Calculated properties

| formula | symmetry | case | functional | volume [Å³/atom] |
|---|---|---|---|---|
| ZrSnGe$_{2}$O$_{8}$ | #65 | 1 + 1 superlattice | rigid-ion Morse (force field) | 10.9 |
| WIr$_{2}$ | #12 | - | PBEsol | 14.5 |